DFT results

[DFT-r2SCAN] Ta₂SiGe [P2/m, No. 10]: formation energy = -0.13 eV atom⁻¹
[DFT-HSE06] CrCuTe₄ [P2/m, No. 10], biaxially strained by +1.5% in the (100) plane: computed band gap = 0.00 eV
[RPA@r2SCAN] RhIrAl₂ [Fm3̄m, No. 225]: formation energy = -1.05 eV atom⁻¹
[mBJ] LaGeN₂F [Cmcm, No. 63], [100] axis strained uniaxially by -1.6%: computed lowest direct band-gap energy E_dir = 2.583 eV